DFT results

1. amorphous InGaZnO4 of low density (5.53 g/cm³), Ga atom (neighbours O at 1.83, 1.85 and 1.87 Å; H at 1.60 Å; nearest metal Zn at 2.89 Å; 1.6 Å from the defect) at an O vacancy holding one H (charge +1; as H on metal; the missing O was bonded to 1 In and 2 Ga; nearest metals Ga at 1.7 Å, In at 2.2 Å, Ga at 2.5 Å, Zn at 3.0 Å and Ga at 3.5 Å): LAK ΔSCF on r2SCAN geometries (remark: not checked against measurements; a learned potential made the glass; without the cell's charged background, about 0.2 eV higher per unit of positive charge) Ga 2p core-level shift (CLS) from the mean Ga binding energy in the pristine film 0.13 eV